Simulation summary

Crystal, Case, Theory, Remark, Initial-state Ga 1s binding-energy shift (relative to its element's mean in the defect-free film) [eV], Initial-state Ga 1s binding-energy shift (relative to the same atom without the defect) [eV]
amorphous Ga₂O₃, "Ga atom (bonded to 5 O; 3.79 Å from the defect) at an O vacancy holding one H (charge +1; as H on metal; the missing O was bonded to 3 Ga; nearest metals Ga at 1.8 Å, Ga at 2.2 Å, Ga at 2.3 Å, Ga at 3.1 Å and Ga at 3.6 Å)", r2SCAN meta-GGA, "not checked against measurements; a learned potential made the glass; without the cell's charged background, about 0.2 eV higher per unit of positive charge; with the core hole its sign may differ", -0.01, 0.03
amorphous In-Ga-Zn-O (In:Ga:Zn = 1:4:1), "Ga atom (bonded to 4 O; 3.12 Å from the defect) at interstitial H (charge +1; as a hydroxyl; nearest metals Ga at 2.4 Å, Zn at 2.5 Å, Ga at 3.1 Å, Ga at 3.2 Å and Ga at 3.3 Å)", r2SCAN meta-GGA, "not checked against measurements; a learned potential made the glass; includes a lasting rearrangement of the glass; without the cell's charged background, about 0.2 eV higher per unit of positive charge; with the core hole its sign may differ", 0.08, 0.16